First-principles data

formula, system, functional, remark, shortest Zr-O bond distance [Å], max. Zr-O bond distance [Å], zirconium–nitrogen bond distance to the adsorbate [Å]
hydroxyl-covered monoclinic ZrO2(-111) with a bridging OH density of 4.5 × 10¹⁴ cm⁻², "surface Zr atom (bonded to 6 O, and to N of the adsorbate; 1.5 Å below the adsorbate-free surface's top heavy atom) beside the adsorbed product of the step O-Zr(C5H5)(NMe2)2* + O3 → O-Zr(C5H5)(NMe2)(NMeCH2-OOOH)* (earlier: ZrCp(NMe2)3 binds at O-H and loses NMe2 as HNMe2), adsorbed at an areal density of 0.75/nm²", r2SCAN+rVV10, the product may have lower forms, 2.07, 2.25, 2.43